Computed values

formula  symmetry  case  theory  remark  result
hydroxylated (-111) surface of monoclinic HfO2 (2.3 terminal OH/nm², 2.3 bridging OH/nm², 2.3 H2O/nm²)  -  Cl atom (bonded to Hf of the surface; accepting 3 H bonds from O) of reacted HCl (split into Cl (on Hf) and H (on O)), coverage 0.76 per nm²  r2SCAN ΔSCF on r2SCAN+rVV10 geometries  not checked against measurements; other products may be lower  EB(Cl 2p3/2) − EB(Cl 2p3/2, Cl bonded to H in HCl gas) -4.02 eV; Cl 2p3/2 BE shift, initial-state part (reference: Cl bonded to H in gas-phase HCl) -1.40 eV; Cl 2p3/2 core-level shift minus its initial-state part, relative to Cl bonded to H in gas-phase HCl -2.62 eV
reaction 2 Co(tmeda)Cl2(g) + SiCl4(g) + 4 H2(g) → Co2Si(s) + 2 tmeda(g) + 8 HCl(g)  -  tmeda: tetramethylethylenediamine  RPBE//rev-vdW-DF2  this method missed its lab check, putting depositions too far uphill  ΔE_elec of reaction 2.54 eV; Gibbs free energy change at 200 °C for gaseous reactants and products each at 1 bar 0.21 eV; Gibbs free energy change at 300 °C for gaseous reactants and products each at 1 bar -0.24 eV; Gibbs free energy change at 400 °C for gaseous reactants and products each at 1 bar -0.68 eV
cristobalite-like germanium diselenide  I-42d  Ta at an interstitial site  r2SCAN+rVV10  -  Ta–Se nearest-neighbour bond length for charge +3 2.52 Å; Ta–Se nearest-neighbour bond length for charge +2 2.44 Å; Ta–Se nearest-neighbour bond length for charge 0 2.49 Å; Ta–Se nearest-neighbour bond length for charge -2 2.51 Å; Ta–Se nearest-neighbour bond length for charge -3 2.51 Å
gallium(III) nitride  -  pair made of a N self-interstitial and H at an interstitial site, net spin 0 μB at charge +2 and 1 μB at charge +1  DD-r2SCAN  a lower electronic state was found; the pair isn't bound at some charges; such values missed their lab check  PL FWHM (0 K, electron capture, initial charge +2) 0.52 eV